Calculated properties

Crystal, System, Method, Workfunction [eV]
Co2Pt, "(110) thin film, roughly 7 Å in thickness, a {100} face of the cubic parent, outermost cobalt substituted with rhodium", LDA, 5.62